Simulation summary

Within B3LYP-D4/C-PCM with no outer waters, aqueous-phase [GaCl4]− (tetrahedral geometry, singlet state) is found to have a bond length from Ga to Cl of 2.219 Å.